r²SCAN-L gives orthorhombic YS2 [Immm, #71] (remark: doubtful) a CBM effective mass of 0.61 m_0.
PET-OMAD-S (machine-learned potential) gives monoclinic LaAlTeSe [Pm, #6] (periodic 1/1 multilayer) a cell volume per atom of 27 Å^3/atom.
MACE-MPA-0 (machine-learned potential) predicts that trigonal CrMoAs4 [P-3m1, #164] (periodic 2/2 multilayer) (remark: doubtful: it relaxed to a cell whose proportions differ from the given one's by over 8%) has a cell volume per atom of 18 Å^3/atom.
r²SCAN gives tetragonal Sr2Y2O4IBr [P4mm, #99] (periodic 2/2 multilayer) a cell volume per atom of 22 Å^3/atom.